Calculated properties

Task: estimate the HSE06 hybrid DFT result for Cs2LiRhF6 (P-3m1).
Answer: calculated E_g^dir 4.800 eV

Q: What does HSE12 give for AuNi2InSn4 (P-3m1)?
A: The cell volume per atom is 20.4 A^3/atom.

Q: What does rev-vdW-DF2 give for HfNbSe2Te2 (C2/m) (+0.5% equibiaxial strain in (100))?
A: The cell volume per atom is 25.8 A^3/atom.

Q: What does HSE06 hybrid DFT give for MnAl (manganese aluminum) (Pm-3m) (uniaxial [111] strain of +1.5%, laterally clamped)?
A: The total magnetic moment per atom is 1.65 μB per atom.

Task: estimate the DFT (PBEsol) result for YAgAl (C2/m).
Answer: cell parameter a 10.38 Å, b-axis lattice constant 4.505 Å, unit-cell edge length c 7.130 Å, crystallographic density D_x 5.922 g/cm^3, average nearest-neighbour interatomic distance 2.757 Å and conventional-cell β 131.2 °

Q: What does PET-OMAD-S (machine-learned potential) give for CaAg2Ge2 (I4/mmm) (under biaxial strain of +4.5% in the (001) plane, other dimensions fixed)?
A: The total energy per atom referenced to zero strain is 32.98 meV per atom and the average in-plane stress (tensile positive) is 5.273 GPa.

Task: estimate the rSCAN result for HgGa2Te2Se2 (P1) (remark: doubtful: it includes the strain energy of another functional's geometry).
Answer: formation enthalpy -0.50 eV per atom

Task: estimate the r2SCAN meta-GGA result for SrIn (P63/mmc).
Answer: elastic Debye temperature θ_D 173.2 K